First-principles data

Ta3Sn in Pm-3n
functional: PBEsol
density of states N(E) averaged over approximately EF ± 0.4 eV: 1.012 states/eV per atom

orthorhombic YScN2 (yttrium scandium nitride) in Pmmm
functional: LDA
theoretical energy gap between occupied and unoccupied states: 0.000 eV

LiVSi2O6 in C2/c, (110) surface, 12.5 Å film
functional: rVV10
highest spin moment of any atom: 1.856 μ_B

monoclinic intermetallic Mg2Y3Au3Zn in Cm, Vac_Au⁰ (next to 2 Mg, 6 Y and 1 Zn), 27-site supercell
functional: r²SCAN
density of states N(E) averaged over approximately EF ± 0.4 eV: 0.677 states/eV per atom

CdHg2Te3 in Cc, (010) surface, 20.7 Å film
functional: PBEsol
surface energy γ: 0.23 J m⁻²

hexagonal intermetallic Y6RhIn2 in P-62m, Y_In⁰, 27-site supercell
functional: r²SCAN
density of states N(E) averaged over approximately EF ± 0.4 eV: 1.206 states/eV per atom

rhombohedral ordered Y3Sc0.5Ga0.5N4 in R-3m, C_N (site 2 of 4), substituted fraction x = 1/24
functional: PET-OMat-S (machine-learned potential)
energy of substitution: 3.84 eV

tetragonal BaMn2Ge2 (barium manganese germanide) in I4/mmm
functional: PBEsol
V/N: 20.2 Å3/atom

trigonal Ti2Sn3S8Se2 in P3m1
functional: HSE06+D3(BJ)
theoretical widest gap in the density of states around EF: 0.658 eV
theoretical energy gap between occupied and unoccupied states: 0.658 eV

orthorhombic ordered GaTe0.5Se0.5 in Pnma, 2D sheet, 1-layer slab
functional: PBEsol+D3
VBM depth below vacuum: 5.56 eV

triclinic MnTiVSe4 (manganese titanium vanadium selenide) in P1, Sn_Ti, substituted fraction x = 1/4
functional: PBEsol
remark: doubtful: it relaxed to a cell whose proportions differ from the given one's by over 8%
energy of substitution: 3.08 eV

rhombohedral intermetallic Mn3Ga4 in R-3m, Vac_Mn⁰ (14-fold site), 28-site supercell
functional: HSE06
density of states N(E) averaged over approximately EF ± 0.4 eV: 0.319 states/eV per atom
DOS spin polarization near EF: -21.23 %
net spin magnetic moment per cell: 38 μ_B
highest spin moment of any atom: 3.699 μ_B

tetragonal intermetallic MgHf2In3 in P4/mmm, Hg_In (next to 4 Hf, 4 In and 4 Mg), Hg doping level: 16.7%
functional: MS1
density of states N(E) averaged over approximately EF ± 0.4 eV: 0.506 states/eV per atom

cubic Y3ZrO (yttrium zirconium oxide) in Pm-3m, Y_i⁰, relative to the pure elements, supercell of 40 atoms
functional: SevenNet-0 (machine-learned potential)
E_f: 2.83 eV

rhombohedral intermetallic CaMgY2Au4 in R-3m, Zr_Ca, substituted fraction x = 1/4
functional: HSE06
density of states N(E) averaged over approximately EF ± 0.4 eV: 0.437 states/eV per atom

CaAuIn in Pnma, (100) surface, 14.6 Å film
functional: r2SCAN+D4
surface energy γ: 1.00 J m⁻²